DFT results

Q: What does HSE give for CaMg2Al2Se6 in P1, no. 1?
A: The mean bond length at the Ca site for 4-fold coordination is 2.853 Å.

Task: estimate the HSE result for Ca3Ga2As4 in C2/c, no. 15.
Answer: mean bond length at the Ca site for 4-fold coordination 2.995 Å